First-principles data

We ran r2SCAN+rVV10 + transition-state theory with a kT/h prefactor on an O vacancy near the interface of an amorphous SiO2 layer on a MoS2 monolayer (2.5 Å into the amorphous SiO2 from interface 1, total charge 0, reaction: Si-Si + NH3 → Si-NH2 + H-Si) (remark: one path at one site in one model; not checked against measurements) and found that its order of magnitude, log10(k/s⁻¹), of the forward rate with zero-point vibrational energy correction at 125 °C is -4.0, its order of magnitude, log10(k/s⁻¹), of the forward rate with zero-point vibrational energy correction at 400 °C is 3.1, its log10 k_−1 (k_−1 in s⁻¹, reverse step, ZPE-corrected) at 125 °C is -22.9 and its log10 k_−1 (k_−1 in s⁻¹, reverse step, ZPE-corrected) at 400 °C is -8.0.
We ran r2SCAN + transition-state theory with a kT/h prefactor on a C DB backed by three Si atoms near the 4H-SiC(0001)/Al2O3 interface (0.9 Å into the 4H-SiC from interface 2, the C face, (000-1), of 4H-SiC against Al2O3, total charge 0, reaction: C-H → bare C + H in a nearby bond) (remark: one path at one site in one model; may include a change elsewhere in the stack; the same calculation in HSE06 missed its lab check) and found that its order of magnitude, log10(k/s⁻¹), of the forward rate with zero-point vibrational energy correction at 125 °C is -24.0, its order of magnitude, log10(k/s⁻¹), of the forward rate with zero-point vibrational energy correction at 400 °C is -8.7, its log10 k_−1 (k_−1 in s⁻¹, reverse step, ZPE-corrected) at 125 °C is 5.9 and its log10 k_−1 (k_−1 in s⁻¹, reverse step, ZPE-corrected) at 400 °C is 9.0.
When a Si dangling bond (backed by two Si and one O) near the interface of Al2O3 on Si(001) (0.6 Å into the Si from interface 2, the lower (001) face of Si against Al2O3, total charge 0, reaction: Si-H + H′2 → Si-H′ + HH′) is calculated with r2SCAN+rVV10 + transition-state theory with a kT/h prefactor (remark: one path at one site in one model; the same calculation in HSE06 missed its lab check), the order of magnitude, log10(k/s⁻¹), of the forward rate with zero-point vibrational energy correction at 125 °C is -11.2, the order of magnitude, log10(k/s⁻¹), of the forward rate with zero-point vibrational energy correction at 400 °C is -1.1, the log10 k_−1 (k_−1 in s⁻¹, reverse step, ZPE-corrected) at 125 °C is -11.1 and the log10 k_−1 (k_−1 in s⁻¹, reverse step, ZPE-corrected) at 400 °C is -1.1.
When a regular O atom near the interface of nitrided SiO2 on the polar faces of 4H-SiC (1.0 Å into the amorphous SiO2 from interface 1, the Si face, (0001), of 4H-SiC against nitrided SiO2, total charge +1, reaction: H in a bond of the channel → H on the interface's O) is calculated with HSE06 + transition-state theory with a kT/h prefactor (remark: one path at one site in one model; not checked against measurements), the order of magnitude, log10(k/s⁻¹), of the forward rate with zero-point vibrational energy correction at 125 °C is 5.7, the order of magnitude, log10(k/s⁻¹), of the forward rate with zero-point vibrational energy correction at 400 °C is 8.9, the log10 k_−1 (k_−1 in s⁻¹, reverse step, ZPE-corrected) at 125 °C is -4.8 and the log10 k_−1 (k_−1 in s⁻¹, reverse step, ZPE-corrected) at 400 °C is 2.7.
When an O vacancy near the interface of HfO2 on SiO2 on Si(110) (0.5 Å into the amorphous SiO2 from interface 1, the upper (110) face of Si against SiO2, total charge 0, reaction: Si-Si + H2O → Si-OH + H-Si) is calculated with r2SCAN + transition-state theory with a kT/h prefactor (remark: one path at one site in one model; more than one step, with one saddle converged; not checked against measurements), the order of magnitude, log10(k/s⁻¹), of the forward rate with zero-point vibrational energy correction at 125 °C is -22.8, the order of magnitude, log10(k/s⁻¹), of the forward rate with zero-point vibrational energy correction at 400 °C is -8.0, the log10 k_−1 (k_−1 in s⁻¹, reverse step, ZPE-corrected) at 125 °C is -32.4 and the log10 k_−1 (k_−1 in s⁻¹, reverse step, ZPE-corrected) at 400 °C is -13.7.
When nitrogen vacancy (V_N) in the vicinity of the HfO2/GaN(0001) interface (4.1 Å into the GaN from interface 1, the Ga face, (0001), of GaN against HfO2, total charge +2, reaction: H in the N vacancy → the vacancy + H on a nearby anion) is calculated with r2SCAN + transition-state theory with a kT/h prefactor (remark: one path at one site in one model; not checked against measurements), the order of magnitude, log10(k/s⁻¹), of the forward rate with zero-point vibrational energy correction at 125 °C is -16.1, the order of magnitude, log10(k/s⁻¹), of the forward rate with zero-point vibrational energy correction at 400 °C is -4.0, the log10 k_−1 (k_−1 in s⁻¹, reverse step, ZPE-corrected) at 125 °C is -0.1 and the log10 k_−1 (k_−1 in s⁻¹, reverse step, ZPE-corrected) at 400 °C is 5.4.
We ran HSE06 + transition-state theory with a kT/h prefactor on a regular Si-Si bond near the interface of SiO2 on Si0.5Ge0.5(001) strained to Si (1.6 Å into the Si0.5Ge0.5 from interface 1, total charge 0, reaction: Si-Si + HCl → Si-Cl + H-Si) (remark: one path at one site in one model; more than one step, with one saddle converged; not checked against measurements) and found that its order of magnitude, log10(k/s⁻¹), of the forward rate with zero-point vibrational energy correction at 125 °C is -4.2, its order of magnitude, log10(k/s⁻¹), of the forward rate with zero-point vibrational energy correction at 400 °C is 3.0, its log10 k_−1 (k_−1 in s⁻¹, reverse step, ZPE-corrected) at 125 °C is 2.6 and its log10 k_−1 (k_−1 in s⁻¹, reverse step, ZPE-corrected) at 400 °C is 7.1.
When oxygen vacancy (V_O) close to the interface between amorphous HfO2 and amorphous SiO2 (model 2) (1.0 Å into the amorphous HfO2 from interface 1, total charge +2, reaction: H in the O vacancy + H on a nearby anion → the vacancy + H2) is calculated with r2SCAN + transition-state theory with a kT/h prefactor (remark: one path at one site in one model; the reactants have a lower arrangement; not checked against measurements), the order of magnitude, log10(k/s⁻¹), of the forward rate with zero-point vibrational energy correction at 125 °C is 6.3 and the order of magnitude, log10(k/s⁻¹), of the forward rate with zero-point vibrational energy correction at 400 °C is 9.3.
We ran HISS + transition-state theory with a kT/h prefactor on an O vacancy near the SiO2/polar-Al0.25Ga0.75N interfaces (1.0 Å into the amorphous SiO2 from interface 1, the metal face, (0001), of Al0.25Ga0.75N against SiO2, total charge +2, reaction: H in the O vacancy + H on a nearby anion → the vacancy + H2) (remark: one path at one site in one model; the H2 is bound to the site; not checked against measurements) and found that its order of magnitude, log10(k/s⁻¹), of the forward rate with zero-point vibrational energy correction at 125 °C is 1.7 and its order of magnitude, log10(k/s⁻¹), of the forward rate with zero-point vibrational energy correction at 400 °C is 6.5.
When a dangling bond of As3≡Ga• type near the In0.5Ga0.5As(110)/Al2O3 interface (1.2 Å into the In0.5Ga0.5As from interface 1, the upper (110) face of In0.5Ga0.5As against Al2O3, total charge 0, reaction: Ga-H → bare Ga + H on a nearby anion) is calculated with r2SCAN + transition-state theory with a kT/h prefactor (remark: one path at one site in one model; not checked against measurements), the order of magnitude, log10(k/s⁻¹), of the forward rate with zero-point vibrational energy correction at 125 °C is -17.9, the order of magnitude, log10(k/s⁻¹), of the forward rate with zero-point vibrational energy correction at 400 °C is -5.1, the log10 k_−1 (k_−1 in s⁻¹, reverse step, ZPE-corrected) at 125 °C is 5.1 and the log10 k_−1 (k_−1 in s⁻¹, reverse step, ZPE-corrected) at 400 °C is 8.5.
We ran HSE06 + transition-state theory with a kT/h prefactor on a Si DB backed by three Si atoms near the Si(001)/HfO2 interface (0.6 Å into the Si from interface 1, the upper (001) face of Si against HfO2, total charge 0, reaction: Si-H + HF → Si-F + H2) (remark: one path at one site in one model; an end point may not be fully relaxed; more than one step, with one saddle converged; not checked against measurements) and found that its order of magnitude, log10(k/s⁻¹), of the forward rate with zero-point vibrational energy correction at 125 °C is -3.0 and its order of magnitude, log10(k/s⁻¹), of the forward rate with zero-point vibrational energy correction at 400 °C is 3.7.